amorphous In-Ga oxide (In:Ga = 2:1), In atom (bonded to 6 O; 3.65 Å from the defect) at an O vacancy holding one H (charge +1; as H on metal; the missing O was bonded to 2 In and 2 Ga; nearest metals Ga at 1.8 Å, Ga at 2.6 Å, In at 2.7 Å, Ga at 3.5 Å and Ga at 3.5 Å) by LAK on r2SCAN geometries (remark: such values missed their lab check, which had only other elements; a learned potential made the glass; includes a lasting rearrangement of the glass) => ¹¹⁵In quadrupole coupling C_Q (eQV_zz/h) -160 MHz